{"compound": "3R-NbSe2", "space_group": "R3m", "method": "r2SCAN+rVV10", "G [GPa]": 26.6, "modulus of elasticity in tension [GPa]": 66.7, "ν": 0.25, "D_calc [g/cm3]": 6.17, "inverse volume compressibility [GPa]": 36.2, "AU": 3.4, "lab value": "NbSe2 (P63/mmc): bulk modulus = 41 GPa; NbSe2 (hexagonal, P63/mmc): density = 6.3 g/cm³ (298 K)"}
{"compound": "monoclinic copper difluoride", "method": "DFT-r2SCAN", "G [GPa]": 30.4, "modulus of elasticity in tension [GPa]": 81.4, "ν": 0.34, "D_calc [g/cm3]": 4.90, "inverse volume compressibility [GPa]": 80.6, "AU": 2.6, "lab value": "density = 4.85 g/cm³"}
{"compound": "cuprorivaite (calcium copper tetrasilicate)", "method": "DFT-r2SCAN", "G [GPa]": 42.0, "modulus of elasticity in tension [GPa]": 112, "ν": 0.33, "D_calc [g/cm3]": 3.09, "inverse volume compressibility [GPa]": 105, "AU": 1.4, "lab value": "density = 3.08 g/cm³ (cuprorivaite)"}
{"compound": "Ti2CoGa2", "space_group": "I41/amd", "method": "DFT-r2SCAN", "G [GPa]": 78.6, "modulus of elasticity in tension [GPa]": 199, "ν": 0.26, "D_calc [g/cm3]": 6.48, "inverse volume compressibility [GPa]": 140, "AU": 0.03}
{"compound": "orthorhombic Sc3InO", "space_group": "Cmcm", "method": "DFT-r2SCAN", "G [GPa]": 67.6, "modulus of elasticity in tension [GPa]": 165, "ν": 0.22, "D_calc [g/cm3]": 4.89, "inverse volume compressibility [GPa]": 98.7, "AU": 0.12}
{"compound": "Cs2Cd(SeO3)2", "space_group": "R-3m", "method": "DFT-r2SCAN", "G [GPa]": 19.7, "modulus of elasticity in tension [GPa]": 51.3, "ν": 0.30, "D_calc [g/cm3]": 5.09, "inverse volume compressibility [GPa]": 39.9, "AU": 1.1}
{"compound": "orthorhombic La2FeC4", "space_group": "Ibam", "method": "DFT-r2SCAN", "G [GPa]": 44.7, "modulus of elasticity in tension [GPa]": 117, "ν": 0.31, "D_calc [g/cm3]": 5.93, "inverse volume compressibility [GPa]": 104, "AU": 0.55}
{"compound": "monoclinic Gd2Si4CN6", "space_group": "P21/c", "method": "DFT-r2SCAN", "G [GPa]": 106, "modulus of elasticity in tension [GPa]": 265, "ν": 0.25, "D_calc [g/cm3]": 5.64, "inverse volume compressibility [GPa]": 174, "AU": 0.15}
{"compound": "orthorhombic SrY2Se4", "space_group": "Pnma", "method": "r2SCAN+rVV10", "G [GPa]": 29.1, "modulus of elasticity in tension [GPa]": 74.4, "ν": 0.28, "D_calc [g/cm3]": 5.01, "inverse volume compressibility [GPa]": 55.7, "AU": 0.22, "lab value": "density = 5 g/cm³ (CaFe2O4 type, X-ray density)"}
{"compound": "trigonal AgNiScF6", "space_group": "P-31c", "method": "r2SCAN+U", "G [GPa]": 15.9, "modulus of elasticity in tension [GPa]": 43.4, "ν": 0.36, "D_calc [g/cm3]": 4.24, "inverse volume compressibility [GPa]": 44.1, "AU": 1.3}
{"compound": "tetragonal NiCu5In2", "space_group": "P4/mmm", "method": "DFT-r2SCAN", "G [GPa]": 30.0, "modulus of elasticity in tension [GPa]": 83.9, "ν": 0.40, "D_calc [g/cm3]": 9.26, "inverse volume compressibility [GPa]": 135, "AU": 7.9}
{"compound": "orthorhombic zirconium(IV) oxide", "space_group": "Pnma", "method": "DFT-r2SCAN", "G [GPa]": 87.1, "modulus of elasticity in tension [GPa]": 223, "ν": 0.28, "D_calc [g/cm3]": 5.71, "inverse volume compressibility [GPa]": 168, "AU": 0.53, "lab value": "bulk modulus = 316 GPa (OII); ZrO2 (baddeleyite, P21/c): shear modulus = 97 GPa; ZrO2 (monoclinic, P21/c): Poisson's ratio = 0.3 (ceramic), density = 5.73 g/cm³ (free from Hf); ZrO2 (phase not stated): Young's modulus = 190 GPa (298 K)"}
{"compound": "rhombohedral Sr2NiRuZn6", "space_group": "R-3m", "method": "DFT-r2SCAN", "G [GPa]": 25.8, "modulus of elasticity in tension [GPa]": 68.6, "ν": 0.33, "D_calc [g/cm3]": 5.98, "inverse volume compressibility [GPa]": 67.5, "AU": 3.9}
{"compound": "monoclinic MgGe(PO4)2", "space_group": "C2/m", "method": "DFT-r2SCAN", "G [GPa]": 78.6, "modulus of elasticity in tension [GPa]": 187, "ν": 0.19, "D_calc [g/cm3]": 3.79, "inverse volume compressibility [GPa]": 85.1, "AU": 0.95}
{"compound": "orthorhombic Sr2GaSbSe5", "space_group": "Cmc21", "method": "r2SCAN+rVV10", "G [GPa]": 22.2, "modulus of elasticity in tension [GPa]": 57.2, "ν": 0.29, "D_calc [g/cm3]": 5.25, "inverse volume compressibility [GPa]": 44.9, "AU": 1.1}
{"compound": "monoclinic Ca2LaSbO6", "space_group": "Pc", "method": "DFT-r2SCAN", "G [GPa]": 65.9, "modulus of elasticity in tension [GPa]": 170, "ν": 0.29, "D_calc [g/cm3]": 5.31, "inverse volume compressibility [GPa]": 134, "AU": 0.19}
{"compound": "Sc2AsSe", "space_group": "R3m", "method": "DFT-r2SCAN", "G [GPa]": 54.0, "modulus of elasticity in tension [GPa]": 134, "ν": 0.24, "D_calc [g/cm3]": 4.87, "inverse volume compressibility [GPa]": 86.2, "AU": 0.17}
{"compound": "Cs2RbCoH6", "space_group": "Fm-3m", "method": "DFT-r2SCAN", "G [GPa]": 14.4, "modulus of elasticity in tension [GPa]": 36.0, "ν": 0.25, "D_calc [g/cm3]": 4.10, "inverse volume compressibility [GPa]": 24.1, "AU": 0.05}
{"compound": "cubic Ca6Ir7Al16", "space_group": "Fm-3m", "method": "DFT-r2SCAN", "G [GPa]": 76.7, "modulus of elasticity in tension [GPa]": 191, "ν": 0.24, "D_calc [g/cm3]": 6.69, "inverse volume compressibility [GPa]": 124, "AU": 0.04}
{"compound": "rhombohedral Sr3IrO6", "space_group": "R-3", "method": "DFT-r2SCAN", "G [GPa]": 34.8, "modulus of elasticity in tension [GPa]": 93.4, "ν": 0.34, "D_calc [g/cm3]": 5.75, "inverse volume compressibility [GPa]": 99.4, "AU": 0.33}
{"compound": "monoclinic MnCu6Zn2", "space_group": "C2/m", "method": "DFT-r2SCAN", "G [GPa]": 50.6, "modulus of elasticity in tension [GPa]": 135, "ν": 0.34, "D_calc [g/cm3]": 8.55, "inverse volume compressibility [GPa]": 138, "AU": 2.3}
{"compound": "rhombohedral BaMgPd2", "space_group": "R-3m", "method": "DFT-r2SCAN", "G [GPa]": 21.4, "modulus of elasticity in tension [GPa]": 55.2, "ν": 0.29, "D_calc [g/cm3]": 6.18, "inverse volume compressibility [GPa]": 43.3, "AU": 0.53}
{"compound": "tetragonal LaIrPtP2", "space_group": "P4/nmm", "method": "DFT-r2SCAN", "G [GPa]": 67.4, "modulus of elasticity in tension [GPa]": 178, "ν": 0.32, "D_calc [g/cm3]": 11.1, "inverse volume compressibility [GPa]": 168, "AU": 0.18}
{"compound": "tetragonal Sr2Pt4As2P", "space_group": "I-4m2", "method": "DFT-r2SCAN", "G [GPa]": 25.7, "modulus of elasticity in tension [GPa]": 71.9, "ν": 0.40, "D_calc [g/cm3]": 10.5, "inverse volume compressibility [GPa]": 116, "AU": 8.2}